Computed values

compound, symmetry, system, experiment, functional, remark, result
Au8Mg3, C2/m, -, -, r²SCAN, -, DOS within ~0.4 eV of E_F 0.256 states/eV per atom; Hill-averaged shear modulus G_H 34.04 GPa; E_Hill 93.53 GPa; Hill-averaged Poisson ratio 0.374; longitudinal sound velocity v_l (polycrystalline) 3.425 km s⁻¹; shear sound speed (polycrystalline) 1.538 km s⁻¹
tetragonal Ag5SnSb, P4/mmm, -, -, PBEsol, -, formation energy from the elements 0.05 eV per atom
orthorhombic Mo2C, -, (100)-plane biaxial strain: +1%, -, r²SCAN, -, average volume per atom 12.5 Å^3/atom
Sn4Se3Te, -, "sheet, +1.5% biaxial strain in its plane", -, SCAN+rVV10, -, electron band mass 0.18 mₑ
zinc-blende BeS, F-43m, +2% biaxial strain in the (001) plane, unstrained BeS (F-43m): band gap = 5.5 eV, LDA (VWN), -, calculated band-gap energy 2.67 eV
matlockite-type BaFCl, P4/nmm, -, -, PBEsol+D3, -, softest optical mode frequency at q = 0 (negative if unstable) 79.76 cm^-1
hexagonal NaAlO2, P6_3/mmc, lattice parameters set to AgAlO2 values, -, HSE06, -, electron band mass 0.43 mₑ
tetragonal LiAg2TaSe4, I-4, -1.5% uniaxial strain parallel to [100], -, HSE06, doubtful, electron band mass 0.73 mₑ
triclinic Rb2K2Ag2AsP, P1, ordered P1 structure with 50% unlike-atom pairs, -, HSE06, -, calculated band-gap energy 1.88 eV
rhombohedral Fe3CoSi4, R3, (0001)-plane biaxial strain: +1.2%, -, WC, -, DOS within ~0.2 eV of E_F 0.819 states/eV per atom; spin polarisation in the vicinity of the Fermi level 8.10 %; largest local spin magnetic moment μ_spin 0.550 Bohr magnetons
hexagonal W4AuGeC2, P-6m2, -, -, HISS, -, DOS within ~0.2 eV of E_F 0.393 states/eV per atom
hexagonal BaAuSn, P6_3/mmc, -, -, PBEsol, -, formation energy from the elements -0.69 eV per atom